DFT results

LAK with a full core hole on r²SCAN geometries gives an O atom (neighbours Ga at 1.83 Å (which has 4 O), Zn at 1.98 Å (5 O), Zn at 2.02 Å (4 O), In at 2.24 Å (6 O); 2.24 Å from the defect) at an O vacancy (charge +2; the missing O was bonded to 2 Ga and 2 Zn; nearest metals Ga at 2.1 Å, Zn at 2.2 Å, Zn at 2.3 Å, Ga at 2.4 Å and In at 3.4 Å) in amorphous InGaZnO4 quenched at 3 K/ps (remark: such values missed their lab check; a learned potential made the glass) a shift of the onset of the O K-edge absorption (relative to the same atom without the defect) of -0.43 eV and a shift of the centroid of the O K-edge absorption (relative to the same atom without the defect) of -0.34 eV.
r²SCAN with a full core hole predicts that an O atom (neighbours Ga at 1.84 Å (which has 4 O), Ga at 1.84 Å (4 O), Ga at 1.96 Å (5 O); 2.37 Å from the defect) at an O vacancy (charge +2; the missing O was bonded to 3 Ga; nearest metals Ga at 2.1 Å, Ga at 2.3 Å, Ga at 2.7 Å, Ga at 2.7 Å and Ga at 3.8 Å) in amorphous In-Ga-O with In:Ga = 1:5 (remark: such values missed their lab check; a learned potential made the glass) has a shift of the onset of the O K-edge absorption (relative to the same atom without the defect) of 0.43 eV and a shift of the centroid of the O K-edge absorption (relative to the same atom without the defect) of 0.26 eV.
r²SCAN with a full core hole gives an O atom (of a hydroxyl; neighbours Zn at 2.01 Å (which has 4 O), In at 2.27 Å (5 O), In at 2.62 Å (7 O); H at 0.970 Å; 0.97 Å from the defect) at interstitial H (charge +1; as a hydroxyl; nearest metals Zn at 2.4 Å, In at 2.7 Å, In at 2.8 Å, Zn at 2.9 Å and Ga at 3.2 Å) in amorphous InGaZnO_x (In/Ga/Zn molar ratio 1/4/1) (remark: such values missed their lab check; a learned potential made the glass) a shift of the onset of the O K-edge absorption (relative to the same atom without the defect) of 1.94 eV and a shift of the centroid of the O K-edge absorption (relative to the same atom without the defect) of 0.77 eV.
LAK with a full core hole on r²SCAN geometries gives the O atom (of those within 4 Å) whose 1s level changes most at an O vacancy (charge +2) in amorphous Ga-Zn-O with Ga:Zn = 2:1 (remark: such values missed their lab check; a learned potential made the glass; some sites include a lasting rearrangement of the glass) a shift of the onset of the O K-edge absorption (relative to the same atom without the defect, mean over the 9 sites where it's bonded to 3 Ga) of 0.26 eV, a shift of the onset of the O K-edge absorption (relative to the same atom without the defect, mean over the 3 sites where it's bonded to 3 Ga and 1 Zn) of -0.62 eV, a shift of the onset of the O K-edge absorption (relative to the same atom without the defect, mean over the 3 sites where it's bonded to 1 Ga and 3 Zn) of 0.09 eV, a shift of the centroid of the O K-edge absorption (relative to the same atom without the defect, mean over 34 sites) of -0.16 eV, a shift of the centroid of the O K-edge absorption (relative to the same atom without the defect, lowest of 34 sites) of -0.99 eV and a shift of the centroid of the O K-edge absorption (relative to the same atom without the defect, highest of 34 sites) of 0.62 eV.
r²SCAN with half a core hole predicts that an O atom (neighbours In at 2.11 Å (which has 5 O), In at 2.14 Å (5 O), In at 2.20 Å (5 O); 3.22 Å from the defect) at an O vacancy (charge +2; the missing O was bonded to 3 In; nearest metals In at 2.3 Å, In at 2.5 Å, In at 3.0 Å, In at 3.6 Å and In at 3.7 Å) in amorphous In-Zn-O with In:Zn = 5:1 (remark: such values missed their lab check; a learned potential made the glass; includes a lasting rearrangement of the glass) has a shift of the onset of the O K-edge absorption (relative to the same atom without the defect) of -0.57 eV and a shift of the centroid of the O K-edge absorption (relative to the same atom without the defect) of 0.33 eV.
r²SCAN with half a core hole gives an O atom (of a hydroxyl; neighbours In at 2.14 Å (which has 5 O), In at 2.37 Å (6 O), In at 2.43 Å (5 O); H at 0.986 Å; 0.99 Å from the defect) at interstitial H (charge +1; as a hydroxyl; nearest metals In at 2.5 Å, In at 2.6 Å, In at 2.8 Å, In at 2.9 Å and Ga at 3.1 Å) in amorphous InGaZnO_x (In/Ga/Zn molar ratio 2/3/1) (remark: such values missed their lab check; a learned potential made the glass) a shift of the onset of the O K-edge absorption (relative to the same atom without the defect) of 2.00 eV and a shift of the centroid of the O K-edge absorption (relative to the same atom without the defect) of 1.51 eV.
LAK with a full core hole on r²SCAN geometries predicts that the O atom (of those within 4 Å) whose 1s level changes most at an O vacancy (charge 0) in amorphous In-Zn oxide (In:Zn = 2:1) (remark: such values missed their lab check; a learned potential made the glass; some sites may ionize in a larger cell; some sites aren't minima in HSE06; some sites include a lasting rearrangement of the glass) has a shift of the onset of the O K-edge absorption (relative to the same atom without the defect, mean over the 7 sites where it's bonded to 3 In) of -0.48 eV, a shift of the onset of the O K-edge absorption (relative to the same atom without the defect, mean over the 6 sites where it's bonded to 3 In and 1 Zn) of -0.13 eV, a shift of the onset of the O K-edge absorption (relative to the same atom without the defect, mean over the 5 sites where it's bonded to 4 In) of -0.40 eV, a shift of the centroid of the O K-edge absorption (relative to the same atom without the defect, mean over 23 sites) of -0.10 eV, a shift of the centroid of the O K-edge absorption (relative to the same atom without the defect, lowest of 23 sites) of -0.43 eV and a shift of the centroid of the O K-edge absorption (relative to the same atom without the defect, highest of 23 sites) of 0.13 eV.
r²SCAN with half a core hole predicts that the O atom (of those within 4 Å) whose 1s level changes most at an O vacancy (charge 0) in amorphous InGaZnO_x (In/Ga/Zn molar ratio 1/2/1) (remark: such values missed their lab check; a learned potential made the glass; some sites include a lasting rearrangement of the glass) has a shift of the onset of the O K-edge absorption (relative to the same atom without the defect, mean over 32 sites) of -0.31 eV, a shift of the onset of the O K-edge absorption (relative to the same atom without the defect, lowest of 32 sites) of -1.21 eV, a shift of the onset of the O K-edge absorption (relative to the same atom without the defect, highest of 32 sites) of 0.28 eV, a scatter (1σ) of the shift of the onset of the O K-edge absorption (over 32 sites) of 0.34 eV, a shift of the onset of the O K-edge absorption (relative to the same atom without the defect, mean over the 7 sites where it's bonded to 2 Ga and 1 Zn) of -0.13 eV and a shift of the onset of the O K-edge absorption (relative to the same atom without the defect, mean over the 3 sites where it's bonded to 2 In and 1 Ga) of -0.40 eV.
LAK with a full core hole on r²SCAN geometries gives an O atom (neighbours Ga at 1.82 Å (which has 4 O), Zn at 1.89 Å (3 O), Ga at 1.89 Å (4 O); 2.89 Å from the defect) at an O vacancy (charge +2; the missing O was bonded to 2 Ga and 2 Zn; nearest metals Ga at 1.9 Å, Zn at 2.2 Å, Zn at 2.3 Å, Ga at 3.3 Å and Zn at 3.6 Å) in amorphous Ga-Zn-O with Ga:Zn = 1:1 (remark: such values missed their lab check; a learned potential made the glass; includes a lasting rearrangement of the glass) a shift of the onset of the O K-edge absorption (relative to the same atom without the defect) of -0.11 eV and a shift of the centroid of the O K-edge absorption (relative to the same atom without the defect) of -0.23 eV.
LAK with a full core hole on r²SCAN geometries predicts that an O atom (of a hydroxyl; neighbours Zn at 1.96 Å (which has 4 O), Zn at 2.06 Å (4 O), In at 2.22 Å (6 O); H at 0.984 Å; 0.98 Å from the defect) at interstitial H (charge +1; as a hydroxyl; nearest metals Zn at 2.4 Å, Zn at 2.4 Å, In at 2.7 Å, In at 2.9 Å and Ga at 3.0 Å) in amorphous InGaZnO_x (In/Ga/Zn molar ratio 3/1/1) (remark: such values missed their lab check; a learned potential made the glass) has a shift of the onset of the O K-edge absorption (relative to the same atom without the defect) of 2.11 eV and a shift of the centroid of the O K-edge absorption (relative to the same atom without the defect) of 1.06 eV.